DFT results

- alpha-ClCs: HSE06@PBE computed smallest direct gap 6.646 eV [experimental value: band gap 8.3 eV (ClCs type, mostly low-temperature values)]